Computed values

compound, symmetry, system, theory, remark, result
perovskite phase of GdScO₃, -, "(001) film at +2% biaxial strain, space group P21/m, pseudocubic axes a ≤ b", r²SCAN+rVV10, not checked against measurements, a 4.028 Å; b-axis lattice constant 4.028 Å; unit-cell edge length c 3.892 Å; formula unit volume Vfu 63.06 Å3; mean angle subtended at a shared anion by adjacent octahedral cations 141.0 degrees; maximum deviation of the cell angles from 90° 3.0 degrees
clean (0001)-oriented α-Al₂O₃ surface, -, "surface Al atom (bonded to 3 O, and to Cl of the adsorbate; 0.6 Å above the adsorbate-free surface's top heavy atom) beside reacted HCl (split into Cl (on Al) and H (on O)), coverage 0.73 per nm²", r²SCAN ΔSCF on r²SCAN+rVV10 geometries, "its lab check passed, but had no case like this; its calibration, in a metal, may not carry over; other products may be lower", "Al 2p3/2 binding energy (referenced to the vacuum level of the adsorbate-free surface, calibrated to one measured line) 78.70 eV"
amorphous Ga-Zn oxide (Ga:Zn = 5:1), -, "Ga atom (neighbours O at 1.80, 1.83, 1.88 and 1.89 Å; nearest metal Ga at 3.07 Å; 4.41 Å from the defect) at an O vacancy holding one H (charge 0; as H on metal; the missing O was bonded to 3 Ga; nearest metals Ga at 1.6 Å, Ga at 1.7 Å, Ga at 1.9 Å, Zn at 3.2 Å and Ga at 3.3 Å)", HSE06 on r²SCAN geometries, a learned potential made the glass; this form is never the stable one in HSE06, local s spin magnetization inside the PAW sphere 0.010 electrons; spin-up minus spin-down p occupancy of the atom's PAW sphere 0.011 electrons; net spin of d character in the atom's projector augmented-wave sphere 0.002 electrons
N2 adsorbed on bare Cu(111), -, "coverage 1.14 per nm², intact", r²SCAN+rVV10, -, shortest bond length between an N atom of the adsorbate and an Cu atom of the surface 1.97 Å; maximum change in N–N bond length upon adsorption 0.009 Å
Σ5 (210)[001] symmetric tilt CSL boundary in L1₂ Al₃Sc with Al substituted by Zn, -, one solute atom per 1.12 nm², RPBE, not checked against measurements, energy of the solute at its most stable segregation site minus that on a substitutional site in bulk Al₃Sc -0.23 eV
In-Zn-O in the amorphous phase (In:Zn at. ratio 1:1), -, "O atom (bonded to 3 In and 1 Zn; to 2 In and 2 Zn without the defect; 2.73 Å from the defect) at an O vacancy holding two H (charge 0; as two H on metals; the missing O was bonded to 2 In and 1 Zn; nearest metals Zn at 1.9 Å, In at 2.0 Å, In at 2.1 Å, In at 3.1 Å and In at 3.4 Å)", LAK on r²SCAN geometries, such values missed their lab check; a learned potential made the glass; includes a lasting rearrangement of the glass, ¹⁷O quadrupole coupling C_Q (eQV_zz/h) 1.95 MHz
a-SiO₂ (4.1 OH/nm²), -, "Mo(CO)6 adsorbed on a full inhibitor layer of acetic acid (bound by AcOH + OH* → C2H3O2* + H2O; 3.4 per nm²), less one molecule per cell,, 1.45 nm² cell", transition-state theory on ωB97M-V//r²SCAN+rVV10, not checked against measurements; one patch of a glass that a learned potential made; the slab has a lower form; with estimated vibrations, kB T² d ln k_des/dT for molecular desorption at 250 °C 0.57 eV; log10 of the molecular desorption rate constant in s⁻¹ at 150 °C 9.6; log10 of the molecular desorption rate constant in s⁻¹ at 250 °C 10.9; log10 of the molecular desorption rate constant in s⁻¹ at 350 °C 11.8
free-standing (100) slab of polar orthorhombic (Pca21) HfO₂ with 2 cation layers, -, "polar axis c, with 2 × (O replaced by 2 F) on each face per 25 Å² cell", HSE06 on r²SCAN+rVV10 geometries, this method missed its lab check; the k-mesh can miss a band edge, ionisation potential from the bulk valence band maximum averaged over the two faces 10.58 eV
YPt2Si2, I4/mmm, r2SCAN structure, r2SCAN, -, Sharvin conductance per unit area through the (001) plane 0.731 ×10¹⁵ S/m²; Sharvin conductance per unit area through the (100) plane 0.617 ×10¹⁵ S/m²; Sharvin conductance per unit area through the (110) plane 0.601 ×10¹⁵ S/m²; Sharvin conductance per unit area through the (101) plane 0.653 ×10¹⁵ S/m²; Sharvin conductance per unit area through the (111) plane 0.623 ×10¹⁵ S/m²
gaseous IrCl3, -, name: iridium trichloride, ωB97M-V//ωB97X-D3(BJ), a ground state's spin is unsure, Ir 5d character of the added electron's orbital in the geometry-optimised anion 68 %; Cl 3p character of the added electron's orbital in the geometry-optimised anion 30 %; root-mean-square radius of the excess electron's orbital at the optimized anion geometry 1.7 Å
"MoSe₂ (4 layers, AbA BcB CaC BcB from bottom to top)", -, "sites lettered from the bottom, anions in capitals", LDA, not checked against measurements; the LDA lacks long-range dispersion, interlayer binding energy per van der Waals gap 12.91 meV/Å²
free-standing (011) slab of polar orthorhombic (Pca21) ZrO₂ with 12 cation layers, -, "polar axis c, with 1 × (F⁻ added on the positive face and O replaced by F on the negative face) per 38 Å² cell", PBEsol on r²SCAN+rVV10 geometries, not checked against measurements, "surface energy γ (mean of both faces, relative to the crystal and free HF and H2O at 0 K) 0.85 J/m2; E − E_ref (ref.: bulk monoclinic P21/c with isolated HF and H₂O at 0 K) 219.3 meV per cation; parent bulk phase energy with the monoclinic (P21/c) bulk set to zero 52.3 meV per cation; vacuum level offset ΔE_vac (positive polar face minus negative polar face) 1.92 eV"
"C DB (C3≡C•, central C on a top-layer Si site) near the SiO₂/4H-SiC interface (polar faces, model 4)", -, "0.9 Å into the 4H-SiC from interface 1, the Si face, (0001), of 4H-SiC against SiO2, total charge 0, reaction: C-H + H′2 → C-H′ + HH′", RPBE, one path at one site in one model; the same calculation in HSE06 missed its lab check, forward energy barrier 4.05 eV; ETS − EFS 4.05 eV; reaction energy 0.00 eV
layer of adsorbed N(CH₃)₂ on the Si-terminated PtSi(011) slab (axes labelled so that b < a < c), -, 1.58 nm² cell, r²SCAN+rVV10//rev-vdW-DF2, not checked against measurements, "mean formation energy per adsorbate at 5.1 per nm², referenced to CH₄(g), NH₃(g) and H₂(g) 0.62 eV"
HfO2 on Si(001), -, model's 5 O atoms bonded to two Hf and one Si in the amorphous HfO2 in a stack, PBEsol on HSE06 geometries, atoms' shifts narrowly missed their lab check; one small model of the interface, mean initial-state O 1s binding energy shift relative to the average in the amorphous HfO₂ interior 0.64 eV; lowest initial-state shift ΔEB of the O 1s level relative to its mean in the interior of the amorphous HfO₂ 0.30 eV; maximum initial-state O 1s binding energy minus the corresponding average inside the amorphous HfO₂ 0.83 eV
acid hydrolysis of the Si-O bond in SiF₃-OB(OH)₂ (a borosilicate glass cluster model) with H₃O⁺ in aqueous solution, -, "3 further explicit waters, etchant at 1 mol/L, an alternative to the lowest path found, associative path", LC-ωPBE-D3(BJ)/SMD//B3LYP-D4, "this method missed its lab check; rough, as a constrained structure stands in for a saddle; probably too high, as the hydronium must stay beside the bond", "ΔG‡(25 °C, largest rise from reactants or any earlier minimum) 75.7 kJ mol⁻¹"
W_Mo-V_S defect pair in a free-standing 2H-MoS₂ monolayer, -, -, rev-vdW-DF2, not checked against measurements, "pairing energy (neutral defects, energy released on pairing) -0.01 eV"
gaseous Sc(OH)3⁻, -, "doublet, anion of: trihydroxoscandium", ωB97X-D3(BJ), -, zero point energy (ZPE) 0.968 eV; lowest normal-mode frequency (harmonic) 122 cm^-1; harmonic wavenumber of the highest-frequency mode 3967 cm^-1
wurtzite aluminium nitride, "P6₃mc, #186", "Liᵢ defect, with the pure elements as reservoirs", rev-vdW-DF2 with HSE06 band edges, a lower state may be missing; not checked against measurements, "formation energy with the Fermi level at midgap 1.37 eV; energetically most favorable charge state, Fermi level halfway between VBM and CBM 1 e"
vapor-phase Pd(PF₃)₃ splitting into neutral Pd(PF₃)₂ and PF₃ fragments, -, -, B2GP-PLYP-D3(BJ)//ωB97X-D3(BJ), not checked against measurements, BDE at 0 K 1.11 eV
Ta(CH₃O)₅ on Al-terminated Al₃Ta(110) with 17.2 preadsorbed Al atoms per nm², -, 1.86 nm² cell, rev-vdW-DF2, -, adsorbate net charge from Bader charge analysis -1.76 e; ΔΦ_ads -0.93 eV; harmonic ν_max of the adsorbate 3038 cm^-1
beta-trisilicon tetranitride, "P6₃/m, #176", "La(Si) defect, charge -1, La relaxed off the site, like an interstitial beside a vacancy, no free-carrier scattering, 1e20 defects/cm³, averaged over directions", HSE06 (partly with r²SCAN force constants) + T-matrix and Boltzmann transport, the same calculation in r2SCAN missed its lab check on dopants that give free carriers; the defect's scattering is probably a little low; this method makes the pure crystal's conductivity far too high, phonon thermal conductivity at room temperature with defect-induced force-constant changes but no mass difference 74.2 W m-1 K-1
"amorphous mixed oxide of indium, gallium and zinc in the atomic proportions 1:2:1", -, "In atom (with a share of the trapped electrons; neighbours O at 2.06, 2.07, 2.26 and 2.32 Å; nearest metal In at 2.92 Å; 5.35 Å from the defect) at interstitial H (charge -1; as a hydroxyl; nearest metals In at 2.5 Å, In at 2.6 Å, In at 2.6 Å, Ga at 2.9 Å and In at 3.0 Å)", LAK ΔSCF on r²SCAN geometries, "not checked against measurements; a learned potential made the glass; it may ionize in a larger cell; metals trap two of the electrons, and in HSE06 such forms are almost never as stable as charge +1; includes a lasting rearrangement of the glass; without the cell's charged background, about 0.2 eV higher per unit of positive charge", indium 3d core-level binding energy minus its mean value in the film without defects -0.29 eV
transition state for gas-phase addition of NH₃ to MoOCl₃ to form Mo(NH₂)(OH)Cl₃, -, doublet path, ωB97X-D3(BJ), -, magnitude of ν_imag 1469 cm^-1; Mo···H separation in the additional bonding contact between the reactants 1.98 Å; bond order (Mayer) of the additional Mo···H bonding interaction between the reactants 0.12; Hirshfeld charge of the first reactant fragment -0.03 e; net spin population (α − β) on the first reactant moiety 0.98